First-principles data

Calculations on an isolated pair of neutral Y and Tc atoms (lowest electronic state found, spin-unrestricted) with scalar-relativistic PBE0 (remark: unlike r2SCAN's) yield a number of unpaired electrons (n_α − n_β) at r = 0.4 Å of 2. With transition-state theory on r2SCAN+rVV10, we obtain for MoCl5 adsorbed on a full inhibitor layer of acetylacetone (enol) (bound by Hacac + OH* → C5H7O2* + H2O; 2.0 per nm²) on amorphous TiO2 film surface with an areal OH density of 4.1/nm² (1.46 nm² supercell, gas pressure 10 Pa) (remark: not checked against measurements; one patch of a glass that a learned potential made; with estimated vibrations) a log10 of the equilibrium site occupancy (fraction of sites) by the intact molecule at 400 °C, neglecting reactions of -6.9. Calculations on an O atom (bonded to 2 In and 1 Ga at 1.81 to 2.13 Å) in amorphous In-Ga-Zn oxide (In:Ga:Zn = 2:1:1) (defect-free, quenched sample 5) with r2SCAN (remark: such values missed their lab check; a learned potential made the glass) yield a ¹⁷O C_Q of 5.01 MHz and an electric field gradient asymmetry parameter of 0.45. Calculations on single-atom Br adsorbate on the Si termination of tetragonal WSi2(112) with RPBE//rev-vdW-DF2 (remark: the same calculation in rev-vdW-DF2 missed its lab check) yield an adsorption energy (negative values indicate binding) of -2.93 eV and an energy of formation from HBr(g) and H2(g) of -1.33 eV. Calculations on diffusion of the interstitial O in bulk CsCl-type RuAl with RPBE (remark: not checked against measurements) yield a diffusion barrier of 1.26 eV. With r2SCAN, we obtain for an In atom (with a share of the trapped electrons; neighbours O at 2.07, 2.21, 2.31 and 2.37 Å; nearest metal In at 2.75 Å; 5.71 Å from the defect) at interstitial H (charge -1; as a hydroxyl; nearest metals In at 2.6 Å, In at 2.7 Å, In at 3.0 Å, Zn at 3.0 Å and In at 3.2 Å) in amorphous In-Ga-Zn-O (In:Ga:Zn = 4:2:3) (remark: such values missed their lab check, which had only other elements; a learned potential made the glass; metals trap two of the electrons, and in HSE06 such forms are almost never as stable as charge +1) a C_Q (e²qQ/h) of ¹¹⁵In of -324 MHz and an electric field gradient asymmetry parameter of 0.28. Calculations on SiHMe3 adsorbed on bare Ir(111) (coverage 0.98 per nm², reacted: split into SiC3H9 (on Ir) and H (on Ir), 1 Si-H bond opened) with vdW-DF2 (remark: the same calculation in r2SCAN+rVV10 missed its lab check; other products may be lower) yield a reactive adsorption energy from the gas (negative if exothermic) of -0.92 eV. With optB88-vdW//r2SCAN+rVV10, we obtain for tetrakis(tert-butoxo)hafnium adsorbed on a full inhibitor layer of aniline (bound by aniline → C6H6N* + ½ H2; 5.4 per nm²), less one molecule per cell, on clean Cu(111) (surface cell area 1.48 nm²) (remark: not checked against measurements) a ΔE_ads for the molecularly adsorbed state (negative = stable) of -1.17 eV. With HSE06, we obtain for O vacancy decorated with 2 H atoms near the amorphous Al2O3/amorphous In3GaZn2O8 interface (at a depth of 2.6 Å in amorphous In3GaZn2O8 from interface 1) (remark: one site in one model; the passivant doesn't stay bonded at the defect; the defect moves or rebonds away from this site) a net spin moment of the cell at charge +4 of 0.00 μ_B. Calculations on the RhCl(CO)2·HN(CH3)2 adduct preceding gas-phase protolysis to Rh(N(CH3)2)(CO)2 and HCl (S = 0) with r2SCAN-D4//ωB97X-D3(BJ) (remark: not checked against measurements) yield a H(298 K) − ΣH(free reactants, 298 K) of -173.4 kJ mol⁻¹. With r2SCAN ΔSCF on r2SCAN+rVV10 geometries, we obtain for an F atom (in F5Mo; bonded to Mo) of the adsorbed product of the step MoF6 → MoF5* + F* on clean Co(0001) (coverage 1.19 × 10¹⁴ cm⁻²) (remark: its lab check passed, but had no case like this; the product may have lower forms) a F 1s core-level binding energy (CLBE, Fermi-level reference, aligned to one measured peak) of 683.12 eV. Calculations on dissociative electron attachment to gas-phase SiF3(OH) producing SiF3⁻ and OH with PBE0-D3(BJ)//ωB97X-D3(BJ) (remark: not checked against measurements) yield a 0 K thermochemical limit for the reaction of 3.41 eV. With RPBE ΔSCF on r2SCAN+rVV10 geometries, we obtain for a Si atom (bonded to 3 N, and to 2 Rh of the surface) of intact adsorbed SiH(NMe2)3 on bare Rh(111) (coverage 1.01 per nm²) (remark: not checked against measurements; partly dissociated, with a bond stretched by over 18%; at best metastable, as a reacted form is lower) a core-level Si 2p3/2 binding-energy shift (relative to Si bonded to H and 3 N in gaseous SiH(NMe2)3, after adding the adsorbate-free surface's work function) of -0.73 eV. Calculations on a free-standing (011) film of 8 cation layers cut from polar orthorhombic (Pca21) Hf0.5Zr0.5O2 (polar axis c, Hf and Zr in alternate planes, with 1 × (O replaced by 2 F) on each face per 37 Å² cell, faces named by its polarization as cut) with r2SCAN+rVV10 (remark: not checked against measurements; the film left that phase as it relaxed, and what it became depends on the search) yield an interlayer relaxation between cation layers 7 and 8 relative to the bulk (numbered from the positive polar surface) of -16.2 %. With transition-state theory on r2SCAN+rVV10, we obtain for the reaction O-H* + MoCl5 → O-MoCl4* + HCl at a full inhibitor layer of aniline (bound by aniline + OH* → C6H6N* + H2O; 4.5 per nm²) on amorphous Al2O3 film surface with an areal OH density of 7.2/nm² (1.11 nm² supercell, gas pressure 10 Pa) (remark: not checked against measurements; from a constrained structure, not a true saddle; one patch of a glass that a learned potential made; the slab has a lower form; with estimated vibrations) a log10 A (s⁻¹), reaction from the adsorbed state, 400 °C of 10.3 and a log10[k(400 °C)/s⁻¹] for the adsorbed precursor state reacting of -18.9. With HISS, we obtain for amorphous indium gallium zinc oxide (In:Ga:Zn = 1:3:2 in atomic ratio) with interstitial chlorine (at a site where it rests at charge -1 as a chloride ion, with Cl bonded to Zn at 2.56 Å, In at 2.56 Å, Zn at 2.65 Å, Zn at 2.74 Å, Fermi level at the conduction band minimum, against ½Cl2) (remark: a learned potential made the glass; not checked against measurements; one site in one model) a ΔE_f (charge -1) of -0.68 eV.